[r2SCAN+SOC] ZnMoTeO6 (P2_12_12, #18), CB electrons: Seebeck coefficient at 900 K (doping 1e+18 per cm³) = -783 μV/K, Seebeck coefficient at 900 K (doping 1e+19 per cm³) = -585 μV/K, Seebeck coefficient at 900 K (doping 1e+20 per cm³) = -387 μV/K, Seebeck coefficient at 900 K (doping 1e+21 per cm³) = -194 μV/K